When Sr2RhIr4B4 [Fmmm] is calculated with r2SCAN, the net moment is 0.00 μB per atom.